[r2SCAN+rVV10] Bi6CdS8I4 [No. 2]: electrons per atom (filled shells, Bi 6s) = 1.9, band centre from the valence band top (filled shells, Bi 6s) = -9.79 eV, electrons per atom (filled shells, Bi 6p) = 2.2, electrons per atom (filled shells, Cd 4d) = 10, band centre from the valence band top (filled shells, Cd 4d) = -7.52 eV, electrons per atom (filled shells, S 3p) = 4.7
[r2SCAN meta-GGA] Mg3In8 [No. 12]: absorption of a small sphere in water (400 to 700 nm) = 3.6 μm²/μm³, absorption of a small sphere in water (700 to 1350 nm) = 0.98 μm²/μm³